Computed values

## amorphous In2O3 (a-In2O3), O atom (bonded to 4 In at 2.15 to 2.38 Å), defect-free, melt-quenched sample 4
r²SCAN results
remark: such values missed their lab check; a learned potential made the glass
¹⁷O quadrupolar coupling constant C_Q: -2.75 MHz
quadrupole asymmetry parameter η: 0.54

## the gas-phase dissociative electron attachment e⁻ + CoH(CO)2 → CoH(CO)⁻ + CO
ωB97M-V//ωB97X-D3(BJ) results
remark: not checked against measurements; the double hybrid and the other functionals disagree; spin-contaminated
thermochemical onset at 0 K: -0.22 eV

## EtOH adsorbed on Si(111), with one Cl on each top Si atom, molecular adsorption, coverage 0.87 nm⁻²
r2SCAN+rVV10 results
q_ads (Bader, net): 0.00 e
vacuum energy level shift on adsorption: 0.24 eV

## O3 adsorbed on the clean Pd(111) surface, molecular adsorption, coverage 0.95 nm⁻²
r2SCAN+rVV10 results
remark: at best metastable, as a reacted form is lower in r2SCAN+rVV10
q_ads (Bader, net): -0.75 e
Φ(with adsorbate) − Φ(without adsorbate): 0.40 eV

## quartz (SiO2) (P3_221), Sn–O defect pair (Sn_Si–O_i), charge 0, atom: O with 1 O at 1.52 Å, 1 Si at 1.66 Å and 1 Sn at 2.39 Å, bonded to the defect's own O
HSE06 ΔSCF on r2SCAN geometries results
remark: such values missed their lab check
O 1s core-electron binding energy shift (ΔCEBE) relative to the pristine lattice: 1.13 eV

## clean Ru(0001), reaction [C6H15O3Si]* + HfI4 → I* + [C6H15O3Si]HfI3* at a full inhibitor layer of trimethoxy(propyl)silane (bound by Si(nPr)(OMe)3 → SiC6H15O3* + ½ H2; 1.9 per nm²), 1.57 nm² supercell, gas pressure 10 Pa
transition-state theory on rev-vdW-DF2//r2SCAN+rVV10 results
remark: not checked against measurements; from a constrained structure, not a true saddle; the top may be a constrained point on the way into the layer; with estimated vibrations
log10 k_fwd (k_fwd in s⁻¹, adsorbed reactant) at 250 °C: 10.8

## amorphous InGaZnO4 quenched at 270 K/ps, O atom (bonded to 2 In and 2 Ga; 3.92 Å from the defect) at an O vacancy (charge 0; the missing O was bonded to 1 In, 2 Ga and 1 Zn; nearest metals In at 1.2 Å, Ga at 1.7 Å, Ga at 2.3 Å, Zn at 2.6 Å and In at 3.6 Å)
r²SCAN results
remark: such values missed their lab check; a learned potential made the glass
¹⁷O quadrupolar coupling constant C_Q: -1.73 MHz
quadrupole asymmetry parameter η: 0.76

## HCOOH(ads) → HCO(ads) + OH(ads) on F-covered Mo(110), initial F coverage 10.7 atoms nm⁻², simulation cell of 1.12 nm² in the surface plane
rev-vdW-DF2 results
remark: this method missed its lab check on clean surfaces' barriers; the layer rearranges into a higher form than its reference, and a lower one may exist; the layer has a lower arrangement that the search missed; the barrier may be too high, as the path starts above the reactants' lowest state
forward barrier Ea,fwd, referenced to the adsorbed reactant: 0.52 eV
activation barrier for the back reaction starting from separately adsorbed products: 2.06 eV

## wurtzite GaN (P63mc), interstitial N next to interstitial N, charge 0, atom: N with 4 Ga at 1.86 to 2.03 Å, 2.5 Å from the defect
r2SCAN ΔSCF results
remark: such values missed their lab check
N 1s core-electron binding energy shift (ΔCEBE) relative to the pristine lattice: -0.50 eV
initial-state component of the nitrogen 1s XPS chemical shift, referenced to the defect-free host: -0.51 eV
final-state contribution to the N 1s core-level shift relative to the perfect crystal: 0.01 eV

## gas-phase dissociative ionization e⁻ + AsHEt → AsEt + H⁺ + 2 e⁻
ωB97M-V//ωB97X-D3(BJ) results
remark: not checked against measurements
thermochemical onset at 0 K: 16.37 eV

## ZnO (P6_3mc), Li occupying an interstitial site at the IDB* polarity inversion boundary parallel to (10-10), charge state +1
r²SCAN results
net atomic charge of Li from Bader analysis, lowest-energy site in the fault: 0.89 e
nearest-neighbor distance of Li at the most stable fault site: 2.005 angstrom
QTAIM charge of Li at a site remote from the fault: 0.88 e
shortest bond length of Li in the bulk-like region away from the fault: 1.909 angstrom

## thermal ALD of rhodium films on Rh(111) from RhCl3, with CH3CH2OH as the second reactant, doses: 10 Pa for 2 s then 100 Pa for 10 s, with 5 s purges
a mean-field microkinetic model on optB88-vdW//rev-vdW-DF2 (worse than guessing on published processes) results
remark: this model missed its lab check; unlimited, CVD-like growth from an endless supply of gas, with solid C favoured
net GPC (Rh, 400 °C): 38 atoms/nm²

## gas-phase DEA reaction AsHI + e⁻ → AsI + H⁻
PBE0-D3(BJ)//ωB97X-D3(BJ) results
remark: not checked against measurements
thermochemical onset at 0 K: 2.10 eV

## oxygen vacancy (V_O) in amorphous indium gallium zinc oxide with In:Ga:Zn = 5:1:3
r²SCAN results
remark: a learned potential made the glass; not checked against measurements; the RPA puts such levels lower in energy; some of its traps are shallow in r2SCAN, and may ionise in a larger cell
std. dev. over samples of the +2/0 transition energy level, most stable site for each charge: 0.09 eV

## gas-phase protolysis Ti(N(CH3)2)4 + HCl → Ti(N(CH3)2)3Cl + HN(CH3)2
r2SCAN-D4//ωB97X-D3(BJ) results
remark: the same calculation in ωB97M-V missed its lab check on transition metals' reaction enthalpies
ΔrH(298 K): -110.9 kJ/mol

## one K atom on a substrate-free 1T-HfSe2 single layer with an isolated Se vacancy in the upper atomic plane of Se
HSE06+rVV10 on r2SCAN+rVV10 geometries results
remark: the same calculation in r2SCAN+rVV10 missed its lab check; may not be converged
penetration transition-state energy vs. free atom: 2.69 eV
energy of the penetration transition state referenced to the adatom on the pristine sheet: 5.25 eV